According to r2SCAN, recoil-free γ-ray resonance absorption by iridium-193 in Mg8Ir2Cu (C2/m) has an isomer shift against Ir metal (Ir) of 0.68 mm/s.
At the r2SCAN level, LaZn3 (R-3m) shows an electrons per atom (filled shells, La 5d) of 3.0, a band centre from the Fermi level (filled shells, La 5d) of -1.92 eV, an electrons per atom (filled shells, La 4f) of 0.2, a band centre from the Fermi level (filled shells, La 4f) of -1.19 eV, an electrons per atom (filled shells, Zn 3d) of 10 and a band centre from the Fermi level (filled shells, Zn 3d) of -7.36 eV.